* zinc-blende gallium(III) antimonide, Sb vacancy, charge +1, no free-carrier scattering, 1e20 defects/cm³, 300 K, relaxation-time approximation: PBEsol (partly with r²SCAN force constants) + T-matrix and Boltzmann transport (remark: the same calculation in r2SCAN missed its lab check on dopants that give free carriers; the defect's scattering is probably a little low; from a small supercell, whose images affect the defect strongly; the host's gap nearly or wholly closes in this functional; a lower structure may have been missed; this charge state may not be the stable one) frequency below which phonons carry 50% of the heat 0.70 THz, phonon MFP at 50% thermal conductivity accumulation 310 nm
* 4H-SiC in P63mc, Al on C's site, 4H polytype, hexagonal (h) C site, charge +3, 2 unpaired electrons, Al relaxed off the site, like an interstitial beside a vacancy, no free-carrier scattering, 1e20 defects/cm³, 300 K, relaxation-time approximation: PBEsol (partly with r²SCAN force constants) + T-matrix and Boltzmann transport (remark: the same calculation in r2SCAN missed its lab check on dopants that give free carriers; the defect's scattering is probably a little low; leaves out scattering by the defect's spin or reorientation; from a small supercell, whose images affect the defect strongly) frequency below which phonons carry 50% of the heat 2.0 THz, phonon MFP at 50% thermal conductivity accumulation 1600 nm
* cubic indium monoarsenide in #216, H replacing As, neutral, H relaxed off the site, like an interstitial beside a vacancy, 1e20 defects/cm³, 300 K, relaxation-time approximation: PBEsol (partly with r²SCAN force constants) + T-matrix and Boltzmann transport (remark: the same calculation in r2SCAN missed its lab check; from a small supercell, whose images affect the defect strongly; the host's gap nearly or wholly closes in this functional; rough, as a distortion around the defect is nearly unstable) frequency below which phonons carry 50% of the heat 0.70 THz, phonon MFP at 50% thermal conductivity accumulation 360 nm
* IGZO (ZnInGaO4) in #160, Ce replacing Zn, ordered model, charge +2, no free-carrier scattering, 1e20 defects/cm³, 300 K, relaxation-time approximation: HSE06 (partly with r²SCAN force constants) + T-matrix and Boltzmann transport (remark: the same calculation in r2SCAN missed its lab check on dopants that give free carriers; the defect's scattering is probably a little low; the real, disordered material conducts heat much less well) frequency below which phonons carry 50% of the heat 1.3 THz, phonon MFP at 50% thermal conductivity accumulation 130 nm
* rutile tin(IV) oxide, interstitial Mg, charge +2, no free-carrier scattering, 1e20 defects/cm³, 300 K, relaxation-time approximation: HSE06 (partly with r²SCAN force constants) + T-matrix and Boltzmann transport (remark: the same calculation in r2SCAN missed its lab check on dopants that give free carriers; the defect's scattering is probably a little low) frequency below which phonons carry 50% of the heat 2.4 THz, phonon MFP at 50% thermal conductivity accumulation 100 nm
* zinc-blende indium monophosphide, K replacing In, charge -2, K relaxed off the site, no free-carrier scattering, 1e20 defects/cm³, 300 K, relaxation-time approximation: PBEsol (partly with r²SCAN force constants) + T-matrix and Boltzmann transport (remark: the same calculation in r2SCAN missed its lab check on dopants that give free carriers; the defect's scattering is probably a little low) frequency below which phonons carry 50% of the heat 0.71 THz, phonon MFP at 50% thermal conductivity accumulation 600 nm
* sphalerite zinc monoselenide, Sb replacing Se, charge -1, no free-carrier scattering, 1e20 defects/cm³, 300 K, relaxation-time approximation: HSE06 (partly with r²SCAN force constants) + T-matrix and Boltzmann transport (remark: the same calculation in r2SCAN missed its lab check on dopants that give free carriers; the defect's scattering is probably a little low; the change in the bonds probably reaches beyond the atoms calculated) frequency below which phonons carry 50% of the heat 1.4 THz, phonon MFP at 50% thermal conductivity accumulation 95 nm
* cubic gallium monophosphide, Cl replacing P, neutral, Cl relaxed off the site, 1e20 defects/cm³, 300 K, relaxation-time approximation: r²SCAN + T-matrix and Boltzmann transport (remark: this method missed its lab check; rough, as an atom is too loosely held to be harmonic) frequency below which phonons carry 50% of the heat 0.99 THz, phonon MFP at 50% thermal conductivity accumulation 760 nm
* wurtzite beryllium monoxide, P replacing Be, charge +1, no free-carrier scattering, 1e20 defects/cm³, 300 K, relaxation-time approximation: r²SCAN + T-matrix and Boltzmann transport (remark: this method missed its lab check on dopants that give free carriers; the defect's scattering is probably a little low) frequency below which phonons carry 50% of the heat 10 THz, phonon MFP at 50% thermal conductivity accumulation 29 nm
* elemental silicon-I, Ba at a substitutional site, charge +1, 1 unpaired electron, Ba relaxed off the site, no free-carrier scattering, 1e20 defects/cm³, 300 K, relaxation-time approximation: HSE06 (partly with r²SCAN force constants) + T-matrix and Boltzmann transport (remark: the same calculation in r2SCAN missed its lab check on dopants that give free carriers; leaves out scattering by the defect's spin or reorientation; from a small supercell, whose images affect the defect strongly; rough, as an atom is too loosely held to be harmonic) frequency below which phonons carry 50% of the heat 3.1 THz, phonon MFP at 50% thermal conductivity accumulation 45 nm
* baddeleyite-type hafnium dioxide, As replacing O, threefold O site, charge +5, As relaxed off the site, like an interstitial beside a vacancy, no free-carrier scattering, 1e20 defects/cm³, 300 K, relaxation-time approximation: r²SCAN + T-matrix and Boltzmann transport (remark: this method missed its lab check on dopants that give free carriers; the defect's scattering is probably a little low; the host's anharmonic force constants fit less well than usual) frequency below which phonons carry 50% of the heat 2.0 THz, phonon MFP at 50% thermal conductivity accumulation 25 nm